DFT results

Calculations on the reaction MoCl5 → MoCl4* + Cl* at a full inhibitor layer of benzenethiol (bound by PhSH → C6H5* + S* + ½ H2; 2.0 per nm²), less one molecule per cell, on clean tungsten (110) surface (1.48 nm² surface unit cell, gas-phase pressure of 10 Pa) with transition-state theory on rev-vdW-DF2//r²SCAN+rVV10 (remark: not checked against measurements; from a constrained structure, not a true saddle; with estimated vibrations) yield a log10(k_−1/s⁻¹) for the reverse step at 400 °C of 8.1 and a log10 of the reaction probability at 400 °C of 0.0.
Calculations on the process SH(g) + e⁻ → S(g) + H⁺(g) + 2e⁻ with CCSD(T)//ωB97X-D3(BJ) (remark: not checked against measurements) yield a 0 K thermochemical threshold energy of 17.19 eV.
With scalar-relativistic r²SCAN, we obtain for an isolated pair of neutral Sc and Br atoms (lowest electronic state found, spin-unrestricted) a number of spin-up minus spin-down electrons with the atoms 0.6 Å apart of 0.00, a number of spin-up minus spin-down electrons with the atoms 0.7 Å apart of 0.00, a number of spin-up minus spin-down electrons with the atoms 0.8 Å apart of 0.00, a number of spin-up minus spin-down electrons with the atoms 0.9 Å apart of 0.00, a number of spin-up minus spin-down electrons with the atoms 1 Å apart of 4 and a number of spin-up minus spin-down electrons with the atoms 1.1 Å apart of 4.
Calculations on the product complex for Si(OCH3)3(CH2CH2CH3) + Si(O)(OSiH3)3 → Si(OCH2)(OCH3)2(CH2CH2CH3) + Si(OH)(OSiH3)3 in the gas phase (doublet; second reactant: a molecular model of a non-bridging oxygen, which is an Si-O radical; surface modeled: silica) with PBE0-D3(BJ)//ωB97X-D3(BJ) (remark: not checked against measurements) yield a H − H(separated reactants) at 298 K of -149.5 kJ/mol.
With ωB97X-D3(BJ), we obtain for the reactant complex of the gas-phase reaction Ru(EtCp)2 + Si(OH)(NH2)3 → Ru(OSi(NH2)3)(EtCp) + EtCpH (singlet; second reactant: a molecular model of a silanol on nitride; surface modeled: silicon nitride; EtCpH: 1-ethylcyclopentadiene) a scissile Ru–C bond distance of 2.16 angstrom, a MBO of the Ru–C bond that breaks in the reaction of 2.44, a scissile H–O bond distance of 0.97 angstrom, a MBO of the H–O bond that breaks in the reaction of 0.88, a r(Ru–O) for the bond made in the reaction of 3.67 angstrom and a Mayer bond order of the Ru–O bond formed in the reaction of 0.00.
With RPBE//rev-vdW-DF2, we obtain for nickel deposition via Ni(CO)4(g) → Ni(s) + 4 CO(g) (remark: this method missed its lab check, putting depositions too far uphill) a reaction energy without zero-point or thermal corrections of 2.65 eV, a ΔG_rxn (200 °C, each gas at 1 bar) of 0.50 eV, a ΔG_rxn (300 °C, each gas at 1 bar) of 0.09 eV and a ΔG_rxn (400 °C, each gas at 1 bar) of -0.31 eV.
Calculations on the reaction Si2H6* + Br* → SiH3SiH2* + HBr* on Si-terminated C54-TiSi2(111) with rev-vdW-DF2 (remark: this method missed its lab check) yield an energy barrier measured from the isolated adsorbed reactants of 1.05 eV.
With r²SCAN-D4/SMD//B3LYP-D4, we obtain for the reaction of aqueous HF with Ge(SiH3)2(OH)-H (a cluster model of SiGe) that breaks the Ge-H bond (3 added explicit waters, c(etchant) = 1 mol/L, along the associative path) (remark: this method missed its lab check; the change with temperature is unreliable; ωB97M-V's barriers for Ge and SiGe are far above those from measured etch rates) a log10(k_Eyring/s⁻¹) per bond at 80 °C with 1 mol/L etchant of -4.1.
Calculations on Ge on Ga's site in GaAl7N8 (Cm) (an ordered alloy, with the pure elements as reservoirs) with rev-vdW-DF2 with HSE06 band edges (remark: not checked against measurements) yield a defect formation energy E^f for a mid-gap Fermi level of 0.91 eV and a ground-state defect charge for EF − EV = Eg/2 of 1 e.
With scalar-relativistic r²SCAN, we obtain for an isolated pair of neutral Al and Ar atoms (lowest electronic state found, positive if the Ar end is positive) a dipole moment μ at an interatomic distance of 0.9 Å of 5.14 D, a dipole moment μ at an interatomic distance of 1 Å of 5.26 D, a dipole moment μ at an interatomic distance of 1.1 Å of 5.35 D, a dipole moment μ at an interatomic distance of 1.2 Å of 5.41 D, a dipole moment μ at an interatomic distance of 1.3 Å of 5.42 D and a dipole moment μ at an interatomic distance of 1.4 Å of 5.38 D.
With LDA, we obtain for Y/Ta co-substituted Hf0.5Zr0.5O2 (monoclinic, P21/c) with cation fractions of 12.5% and 12.5%, respectively (no applied stress, one SQS realization with cell contents Hf12Zr12Y4Ta4O64) (remark: not checked against measurements) a pseudocubic short-axis length of 5.078 angstrom, an intermediate pseudocubic lattice constant of 5.182 angstrom and a pseudocubic long-axis length of 5.227 angstrom.
Calculations on the gas-phase reaction ZrBr4 → ZrBr3 + Br with CCSD(T)//PBE0-D3(BJ) (remark: not checked against measurements) yield a ΔH_diss(298 K) of the bond of 406.3 kJ/mol.
With r2SCAN, we obtain for Si/Ce co-substituted ZrO2 (monoclinic, P21/c) with cation fractions of 6.25% and 6.25%, respectively (no applied stress, one SQS realization with cell contents Zr28Si2Ce2O64) (remark: the monoclinic phase is strongly distorted) a one third of the trace of the static dielectric tensor at fixed strain of 20.3, a minimum principal value of the static relative permittivity tensor at fixed strain of 17.6, a second-largest principal static permittivity at constant strain of 20.3 and a highest principal static relative permittivity at constant strain of 23.0.
Calculations on the reaction SiH2OCH(CH2N(CH3)2)(CH3)* → SiHOCH(CH2N(CH3)2)(CH3)* + H* on Ni/Si-terminated NiSi(010) (axes b < a < c) with rev-vdW-DF2 (remark: not checked against measurements) yield a reaction energy E_rxn, non-interacting separate adsorbates of -0.39 eV.
Calculations on wurtzite GaN with 12.5% Zn and 4.17% W on the cation sublattice (no applied stress, one SQS realization with cell contents Ga40Zn6W2N48) with HSE06 (remark: not checked against measurements) yield a static dielectric constant perpendicular to c at fixed strain of 10.44 and an ε∥(0) for E ∥ c at fixed strain of 12.37.
Calculations on one impact of a neutral 25 eV Ar atom on initially clean buckled-dimer Si(100)-p(2×2) with 10.2 Cl atoms added per nm² (incident along the normal, aimed at a point 0.1 Å from the highest Si atom, on a line that passes 1.85 Å from Cl 1.0 Å above the top and 0.10 Å from Si at the top, slab at 0 K, depths below the host's highest atom, negative above it) with r²SCAN molecular dynamics (remark: one trajectory, not a mean) yield a slab kinetic energy at 1.2 fs of 0.00 eV, a slab kinetic energy at 7.1 fs of 0.00 eV, a slab kinetic energy at 13.1 fs of 0.01 eV, a slab kinetic energy at 19.2 fs of 0.19 eV, a slab kinetic energy at 26.5 fs of 2.32 eV and a slab kinetic energy at 30.4 fs of 6.21 eV.